DFT results

Br atom transfer from adsorbed SiBr₂ to the Si-terminated Mo₅Si₃(110) surface, leaving SiBr* | harmonic transition-state theory on r2SCAN+rVV10//rev-vdW-DF2 (remark: the same calculation in rev-vdW-DF2 missed its lab check on barriers) | log10(kf/s⁻¹) at 200 °C: 5.8 | log10(kf/s⁻¹) at 300 °C: 7.0 | log10(kf/s⁻¹) at 400 °C: 7.9 | common logarithm of the rate constant of the back reaction in s⁻¹ per site, at 300 °C and unit coverages: 2.6 | log10 of the reactive uptake coefficient per gas-surface collision at T = 300 °C: 0.0